[r²SCAN on r²SCAN+rVV10 geometries] hydroxylated α-Al2O3(0001), with 15.3 bridging OH per nm², surface Al atom (bonded to 5 O; 1.4 Å below the adsorbate-free surface's top heavy atom) beside the adsorbed product of the step O-MoCl4* + H2O → O-MoCl3(OH)* + HCl (earlier: MoCl5 binds at O-H and loses Cl as HCl), coverage 0.73 per nm² (remark: the product may have lower forms): Bader charge of Al (ground state) = 2.50 e, Bader charge of Al (with the core hole, counting its charge) = 2.97 e